DFT results

r2SCAN with HSE06 band edges predicts that a calcium interstitial (Ca_i) in olivine-type calcium orthogermanate (remark: further charges may be stable) has a transition level above valence band (+2/0) of 4.13 eV and a transition level below conduction band (+2/0) of 1.33 eV.